Computed values

When O-site N (N_O) (site 1 of 8) in Ti2TaNbO8 (titanium tantalum niobium oxide) (No. 8) (1 out of 32) is calculated with HSE06 hybrid DFT (remark: doubtful: the run may have ended in a false, metastable or unconverged electronic or spin state), the substitution energy E_sub is 1.68 eV.
When Sb-site As (As_Sb) in RaCdSbF (No. 129) (1 out of 8) is calculated with DFT (PBEsol), the substitution energy E_sub is -0.12 eV.
When Se-site As (As_Se) (site 3 of 3) in Hf3Sn2S7Se3 (No. 156) (1 out of 9) is calculated with rVV10, the substitution energy E_sub is 1.33 eV.
When Nb-site Sn (Sn_Nb) in Ti2NbB4 (titanium niobium boride) (No. 71) (1 out of 5) is calculated with r2SCAN meta-GGA, the substitution energy E_sub is 6.46 eV.
When Ge-site Sn (Sn_Ge) in Zr5Ge3 (zirconium germanide) (No. 193) (1 out of 12) is calculated with r2SCAN meta-GGA, the substitution energy E_sub is 0.88 eV.
We ran r2SCAN meta-GGA on Lu substituting for Y in Y2ScGa9 (P4/mmm) (1 in 4) and found that its substitution energy E_sub is 0.15 eV.
When Si-site Sb (Sb_Si) (6-fold site) in Sn2GeSi3N8 (No. 12) (1 out of 6) is calculated with SG4, the substitution energy E_sub is 4.08 eV.
We ran DFT (PBEsol) on Co substituting for Cd in Cu2CdSiS4 (Pmn21) (1 in 4) and found that its substitution energy E_sub is 1.15 eV.
When Ag-site Cu (Cu_Ag) (next to 3 Te) in Rb2Ag2SeTe (No. 187) (1 out of 8) is calculated with TM (remark: doubtful: it includes the strain energy of another functional's geometry), the substitution energy E_sub is 0.11 eV.
When Ga-site Si (Si_Ga) (10-fold site) in ScIr2Ga4 intermetallic (No. 166) (1 out of 16) is calculated with mBEEF (remark: doubtful: it includes the strain energy of another functional's geometry), the substitution energy E_sub is -0.13 eV.
When As-site Pb (Pb_As) in luzonite (Cu3AsS4) (1 out of 4) is calculated with DFT (PBEsol), the substitution energy E_sub is -0.03 eV.
When Ru-site Sb (Sb_Ru) in B2 RuSi (1 out of 16) is calculated with WC (remark: doubtful: it includes the strain energy of another functional's geometry), the substitution energy E_sub is 6.11 eV.
We ran r2SCAN+D3(BJ)-ATM on N substituting for S (next to 1 Mo and 2 Nb) in NbMo2ReS8 (Pmm2) (1 in 16) and found that its substitution energy E_sub is 1.52 eV.
When Si-site Co (Co_Si) in CaF2-type NiSi2 (1 out of 32) is calculated with HSE06 hybrid DFT (remark: doubtful), the substitution energy E_sub is -0.37 eV.
We ran PET-MAD-S 1.6 (machine-learned potential) on Te-site I (I_Te) (next to 4 Pb and 2 Sn) in PbSnSTe (No. 2) (1 out of 8) and found that its substitution energy E_sub is -0.33 eV.
When Ag-site Cu (Cu_Ag) in SrAg2GaSn intermetallic (No. 107) (1 out of 10) is calculated with r2SCAN+rVV10 (remark: doubtful: it includes the strain energy of another functional's geometry), the substitution energy E_sub is 0.12 eV.